Simulation summary

compound  symmetry  method  remark  enthalpy of mixing ΔH_mix from the I-4m2 end members InSb and InAs [meV/atom]
ordered InSb0.5As0.5  I-42d, tetragonal  PBE  doubtful: the cell and its end members may not have kept one structure  -4.083